First-principles data

gaseous Mn(SiH3)(CO)5, name: pentacarbonyl(silyl)manganese
functional: ωB97X-D3(BJ)
largest C-Mn-Si angle: 179 degrees